Ag3MnS4 (I-42m, #121); r2SCAN meta-GGA; lattice constant a 5.681 Å; lattice constant c 10.73 Å; density 4.862 g/cm³; mean distance to the nearest neighbour 2.292 Å; shortest distance between two atoms 2.160 Å